MoSi2 (space group I4/mmm, No. 139), (001) cleavage through a layer of substitutional Re on Mo sites, C11b structure, Re sheet of 2.44 nm⁻² or 1 per 4 primitive surface cells, uncharged cell, fracture plane between atomic layers spaced 1.33 Å, Si outermost on each face by r2SCAN+rVV10 on r2SCAN geometries (remark: not checked against measurements) => change in relaxed work of separation per Re atom (bulk-to-surface segregation energy, negative if embrittling) -0.14 eV, relative change in relaxed work of separation with respect to the pure crystal -1.0 %, relaxed cleavage energy (sum over both faces) 5.42 J/m^2